Calculated properties

compound; symmetry; case; method; remark; result
saddle point for O migration into the Si/Ti-terminated (0001) surface of Ti5Si3; -; between the most favorable on-surface site and the most favorable site in the first 2.15 Å below the surface, 2.1 O atoms/nm²; rev-vdW-DF2; -; "Δz of O from the topmost clean-surface atoms (positive outward) -0.11 Å; O–Ti NN distance 1.86 Å; net charge on oxygen (Bader partitioning) -1.26 e"
the reaction Ir(MeCp)(cod)* → Ir(cyclo[CCH2CH2CHCHCH2CH2CH])(MeCp)* + H* on Ir(211) precovered with 7.7 CO per nm²; -; 1.82 nm² cell, cod: 1,5-cyclooctadiene; r2SCAN+rVV10//rev-vdW-DF2; the same calculation in rev-vdW-DF2 missed its lab check on clean surfaces' barriers; "Ea from the adsorbed reactant 0.77 eV; transition-state energy referenced to the vapor-phase reactant -1.09 eV"
(0001) face of beta-Si3N4 carrying 6.0 NH2 sites and 6.0 NH sites per nm²; -; band of the antisymmetric Si-N stretch of NH bonded to two Si (one mode per cell) at the reacting site before the step N-H* + Hf(NMe2)4 → N-Hf(NMe2)3* + HNMe2, 1.5 nm² supercell; r2SCAN+rVV10; "not checked against measurements; less sure, as it couples to atoms that were held"; out-of-plane IR intensity per cell 3.3 km/mol
Si-I; -; complex of an indium substitutional and a germanium substitutional, total spin moment of 1 μB in the 0 charge state and 0 μB in the -1 charge state; DD-r2SCAN; such values missed their lab check; "effective vibrational energy ħΩ of the charge 0 state along the 0/-1 configuration coordinate 21 meV; E(q = -1, Req of q = 0) − E(q = -1, Req of q = -1) 0.12 eV; Huang–Rhys factor in charge state -1, starting from the geometry of charge state 0 4.3; effective vibrational energy ħΩ of the charge -1 state along the 0/-1 configuration coordinate 28 meV; luminescence band width at 0 K for capture of an electron by the defect with charge 0 0.15 eV"
α-Al2O3; -; substitutional vanadium on the aluminum site, charge -1, spin 3/2, about C3 symmetry, nucleus: Al with 6 O at 1.84 to 2.01 Å, 2.78 Å from the atom with the most spin, mean of 3 alike; DFT-HSE06; the isotropic part lacks core polarization; "smallest-magnitude principal value of the ²⁷Al hyperfine tensor 0.29 MHz; ²⁷Al principal hyperfine constant Aii (middle in magnitude) 0.35 MHz; aluminum-27 A-tensor principal value with the largest magnitude 2.83 MHz"
the reaction HCOOH* → HCOO* + H* on Rh(111) precovered with 9.9 F per nm²; -; 1.01 nm² cell; harmonic transition-state theory on RPBE//rev-vdW-DF2; the barrier may be too high, as the path starts above the reactants' lowest state; "log10 of the rate constant of the forward reaction in s⁻¹ at 200 °C -6.0; log10 of the rate constant of the forward reaction in s⁻¹ at 300 °C -2.8; log10 of the rate constant of the forward reaction in s⁻¹ at 400 °C -0.4; log10 of the reverse reaction rate per site in s⁻¹ at unit coverages and 300 °C 3.8"
the gas-phase dissociative ionization e⁻ + WOCl4(thf) → WOCl4⁺ + THF + 2 e⁻; -; thf: tetrahydrofuran; PBE0-D3(BJ)//ωB97X-D3(BJ); not checked against measurements; thermodynamic threshold energy at 0 K 11.07 eV
wet-etch reaction in which liquid water breaks the Ge-Ge bond of germanium modeled as a Ge(OH)2F-GeH3 cluster; -; +3 explicit H2O, pure H2O, associative; PBE0-D3(BJ)/SMD//B3LYP-D4; "this method missed its lab check; a structure keeps a stray imaginary mode"; free energy of the product complex with respect to the isolated reactants at 25 °C 31.8 kJ/mol
As vacancy near the interface of Al2O3 on As-terminated GaAs(001); -; d = 0.7 Å into GaAs, interface 1: upper As-term. GaAs(001)/Al2O3; HISS; "one site in one model; includes a wider rearrangement of the stack; the defect moves or rebonds away from this site; the same calculation in HSE06 missed its lab check"; Fermi level position above the GaAs VBM where the stable charge state changes between 0 and -1 0.53 eV
SiH4(a) → SiH3(a) + H(a) on Si-terminated TaSi2(10-12) predosed to a coverage of 9.2 Cl atoms/nm²; -; 1.53 nm² surface supercell; rev-vdW-DF2; "the layer has a lower arrangement that the search missed; the surface itself rearranges; the layer rearranges into a higher form than its reference, and a lower one may exist; may include a further rebuilding of the surface; the layer is metastable"; "Si-H bond length in the transition state (breaking bond) 2.03 Å; imaginary frequency of the transition state (magnitude, rigid slab) 173 cm^-1; total net Bader charge of the adsorbed species in the TS geometry -0.73 e; ZPE correction to Ea,fwd -0.04 eV"
interstitial Co in amorphous Y2Si2O7; -; net charge -1, Fermi energy at midgap, cell average over ground-state sites; DD-PBE0 on r2SCAN geometries; "not checked against measurements; a learned potential made the glass; the glass settled further in some cells"; formation energy with μ_Co set to the energy of an isolated Co atom 0.83 eV
amorphous multicomponent oxide with In, Ga and Zn cations in a mole ratio of 1:3:2; -; "O atom (bonded to 1 In, 2 Ga and 1 Zn; to 2 Ga and 1 Zn without the defect; 2.68 Å from the defect) at an O vacancy holding two H (charge +2; as one H on metal and a hydroxyl; the missing O was bonded to 2 Ga and 2 Zn; nearest metals Zn at 1.5 Å, Ga at 1.9 Å, Zn at 2.2 Å, Ga at 2.3 Å and Ga at 3.3 Å)"; DFT-r2SCAN; "such values missed their lab check; a learned potential made the glass; the sign means little, as η is near 1"; "oxygen-17 quadrupolar coupling C_Q 3.32 MHz; quadrupolar asymmetry parameter ηQ 0.95"
a-Al2O3/a-SiO2 stack; -; "interstitial O (charge -2; 0.4 Å into the amorphous SiO2 from the interface; nearest its centre are O at 0.0 Å, Si at 1.7 Å and Al at 1.9 Å) in a stack"; PBEsol on HSE06 geometries; "atoms' shifts narrowly missed their lab check; one small model of the interface; includes a wider rearrangement of the stack; atoms move off their sites; a lower structure may be missing"; "defect-induced O 1s XPS binding energy shift in the initial-state approximation for an atom located 2.7 Å from the center of the defect, ranked 3rd of the 3 types there in descending order of value -1.57 eV; initial-state contribution to the defect-induced O 1s binding-energy shift ΔEB of an individual atom 2.7 Å from the defect center (algebraically 2nd highest of 3 distinct shifts at that distance) -1.35 eV; defect-induced initial-state O 1s binding-energy shift for one atom 2.7 Å from the defect center (highest value among 3 site types at that distance) -0.97 eV; initial-state O 1s XPS shift produced by the defect at a single atomic site 2.8 Å from its center -0.75 eV; initial-state O 1s XPS shift produced by the defect at a single atomic site 3.0 Å from its center -1.19 eV; initial-state Si 2p XPS shift produced by the defect at a single atomic site 3.3 Å from its center -1.22 eV"
Mo(110) (clean); -; "band of the rock of CH3 bonded to Si (mixed with the rock of CH3 bonded to Mo and Si; the higher in wavenumber of 2 such; one mode per cell) at the reacting site after the step SiHMe3 → SiMe3* + H*, 1.1 nm² supercell"; rev-vdW-DF2; "such values missed their lab check in r2SCAN+rVV10; the product may have lower forms"; harmonic frequency 804 cm^-1
the reaction Hf(NH3)Cl3* → Hf(NH2)Cl3* + H* on Hf/N-terminated HfN(100); -; -; RPBE//rev-vdW-DF2; this method puts whole depositions too far uphill; reaction energy with each species adsorbed separately -1.54 eV
amorphous In-Ga oxide (In:Ga = 2:1); -; "In atom (bonded to 6 O; 2.54 Å from the defect) at interstitial H (charge -1; as a hydroxyl; nearest metals In at 2.4 Å, In at 2.5 Å, In at 2.5 Å, In at 2.9 Å and Ga at 3.2 Å)"; DFT-r2SCAN; "such values missed their lab check, which had only other elements; a learned potential made the glass; it may ionize in a larger cell; metals trap two of the electrons, and in HSE06 such forms are almost never as stable as charge +1; includes a lasting rearrangement of the glass"; "¹¹⁵In nuclear quadrupole coupling constant (C_Q) -195 MHz; quadrupolar asymmetry parameter ηQ 0.40"
gaseous HfCl3(NiPr2); -; name: trichloro(diisopropylamido)hafnium; binary-encounter-Bethe (BEB) theory on G0W0 levels//ωB97X-D3(BJ); not checked against measurements; "σ_ion (total, electron impact, 10 eV) 0.125 Å²; σ_ion (total, electron impact, 12 eV) 0.572 Å²; σ_ion (total, electron impact, 15 eV) 4.31 Å²; σ_ion (total, electron impact, 20 eV) 12.3 Å²; σ_ion (total, electron impact, 30 eV) 23.3 Å²; σ_ion (total, electron impact, 50 eV) 32.0 Å²"
amorphous In-Ga-Zn oxide (In:Ga:Zn = 2:1:3); -; "Zn atom (bonded to 5 O; to 4 O without the defect; 1.94 Å from the defect) at an O vacancy (charge +2; the missing O was bonded to 1 In and 3 Zn; nearest metals Zn at 1.9 Å, Zn at 2.1 Å, In at 2.5 Å, Zn at 2.6 Å and Zn at 3.1 Å)"; DFT-r2SCAN; "such values missed their lab check; a learned potential made the glass"; "C_Q (e²qQ/h) of ⁶⁷Zn 24.0 MHz; quadrupolar asymmetry parameter ηQ 0.38"
an α-In2Se3-type monolayer of GaInSe3 (Se-Ga-Se-In-Se from the bottom); -; relaxed from a polar start, fourfold metal below and sixfold above; r2SCAN+rVV10; not checked against measurements; "valence band maximum at 0.21 of the way from Γ to M relative to the upper vacuum level -6.520 eV; vacuum-aligned CBM at the Gamma point (top-side vacuum reference) -5.702 eV"
bare Cu(100); -; "W atom (in C5O5W; bonded to 5 C, and to 4 Cu of the surface) of reacted W(CO)6 (split into C5O5W (on Cu) and CO (on Cu)), coverage 0.99 per nm²"; r2SCAN on r2SCAN+rVV10 geometries; other products may be lower; "ground-state partial charge on W from Bader analysis 1.38 e; final-state Bader charge of W, including the core-hole charge 1.03 e; gain in QTAIM electron population of the adsorbate due to the core hole (exaggerates the charge transfer) 0.91"
low quartz (SiO2); -; complex of substitutional sulfur on the oxygen site and substitutional arsenic on the silicon site, charge 0, spin 1/2, about C1 symmetry, nucleus: O with 1 Si at 1.63 Å and 1 As at 1.75 Å, 3.2 Å from the atom with the most spin; r2SCAN on HSE06 geometries; -; "eQV_zz/h at the ¹⁷O nucleus -7.31 MHz; integrated spin magnetization in the atom's Voronoi volume 0.025 electrons"
inverse spinel Zn2SnO4; P4_122; interstitial cobalt atom, under the most favourable growth conditions for the dopant, Δμ_Co = 0 eV relative to the elemental phase; r2SCAN with HSE06 band edges; "a lower state may be missing; the guest may have taken a host atom's site; not checked against measurements"; "E_f(q = +3, EF = E_VBM) -5.21 eV; E_f(q = +2, EF = E_VBM) -3.19 eV; E_form (EF at midgap) -0.31 eV"
amorphous multicomponent oxide with In, Ga and Zn cations in a mole ratio of 10:1:1; -; metal atom (of those within 4 Å) whose 1s level changes most at an O vacancy (charge +2); LAK ΔSCF on r2SCAN geometries; "not checked against measurements; a learned potential made the glass; without the cell's charged background, about 0.2 eV higher per unit of positive charge; some sites aren't minima in HSE06; some sites include a lasting rearrangement of the glass"; "lowest Zn 2p chemical shift from the mean zinc binding energy in the defect-free film (5 sites where the atom is zinc) 0.05 eV; ΔBE(Zn 2p) relative to the Zn mean in the defect-free film (max of 5 Zn sites) 0.67 eV"
an N dangling bond (backed by three Al) with added F near the interface of Al2O3 on Al0.25Ga0.75N(0001); -; 1.3 Å into the Al0.25Ga0.75N from interface 2, the N face, (000-1), of Al0.25Ga0.75N against Al2O3; DFT-r2SCAN; "one site in one model; a lower structure may be missing; the passivant doesn't stay bonded at the defect; the defect moves or rebonds away from this site; the same calculation in HSE06 missed its lab check"; "Fermi level position above the Al0.25Ga0.75N VBM where the stable charge state changes between 0 and -1 0.71 eV; Fermi level position above the Al0.25Ga0.75N VBM where the stable charge state changes between -1 and -2 1.48 eV"
elementary step TiCl4* → TiCl3* + Cl* on Al3Ti(110) (Al termination) with CH3CH(CH2)CH3 pre-adsorbed at 3.6 per nm²; -; 1.4 nm² surface supercell; rev-vdW-DF2; "the layer rearranges into a higher form than its reference, and a lower one may exist; getting through the layer probably has a higher barrier"; "Ti-Cl bond length in the transition state (breaking bond) 3.16 Å; imaginary frequency of the transition state (magnitude, rigid slab) 45 cm^-1; total net Bader charge of the adsorbed species in the TS geometry -1.47 e; ZPE correction to Ea,fwd 0.00 eV"
MgZnSe2; P-4m2; interstitial Au, an ordered alloy; r2SCAN+rVV10 with HSE06 band edges; "a lower state may be missing; such peaks were too low in GaN"; peak emission energy Eem for hole capture at charge -1 (if radiative) 1.81 eV
substitutional nitrogen (N_O) near the interface in an amorphous Al2O3-on-InGa3Zn2O8 stack, both layers amorphous; -; depth in a-InGa3Zn2O8 = 6.3 Å, relative to interface 1; TASK; "one site in one model; a metastable level in HSE06; the glass itself may hold the carrier; includes a wider rearrangement of the stack; an unsure charge correction; the same calculation in HSE06 missed its lab check"; Et − Ev (+4/+3), a-InGa3Zn2O8 2.54 eV
an intermediate of the gas-phase insertion WF6 + SiHCl → W(SiHClF)F5; -; singlet, with both the old and the new bonds, off the path; ωB97X-D3(BJ); -; "ΔS with respect to the free reactants at 298 K and 1 bar -153.4 J/(mol K); length of the additional W-H bond between the two reactants 1.82 Å; MBO of the extra W–H bond between the two reactants 0.54; q_Hirshfeld (first reactant fragment) -0.08 e"
N on O's site in amorphous In-Ga-Zn oxide (In:Ga:Zn = 2:3:1); -; -; HISS; "a learned potential made the glass; not checked against measurements, and a related check on crystals missed; a single hole may be bound too weakly"; standard deviation of the effective electron-electron correlation energy U across sites 0.81 eV
wurtzite AlN; -; complex of substitutional beryllium on the aluminum site and substitutional beryllium on the aluminum site, charge -1, spin 1/2, about Cs symmetry, nucleus: N with 4 Al at 1.88 to 1.91 Å, 2.89 Å from the atom with the most spin, mean of 2 alike; DD-PBE0 on HSE06 geometries; -; "isotropic hyperfine parameter A_iso of ¹⁴N 3.39 MHz; ¹⁴N anisotropic hyperfine constant b (A∥ = a + 2b) 1.84 MHz; e²Qq/h (¹⁴N) 0.11 MHz; integrated spin magnetization in the atom's Voronoi volume 0.031 electrons"
NiSi2; Fm-3m; interstitial iron atom; optB86b-vdW on r2SCAN geometries; "not checked against measurements; it pushes an atom of Ni off its site"; solution energy of Fe relative to bulk Fe 0.10 eV
a-InZnO (In:Zn = 1:5); -; "O atom (of a hydroxyl; neighbours Zn at 1.99 Å (which has 5 O), Zn at 2.03 Å (4 O), Zn at 2.15 Å (5 O); H at 0.967 Å; 0.97 Å from the defect) at interstitial H (charge +1; as a hydroxyl; nearest metals Zn at 2.2 Å, Zn at 2.3 Å, Zn at 2.5 Å, Zn at 2.8 Å and Zn at 2.9 Å)"; DFT-r2SCAN; "such values missed their lab check; a learned potential made the glass"; "oxygen-17 quadrupolar coupling C_Q -7.12 MHz; quadrupolar asymmetry parameter ηQ 0.15"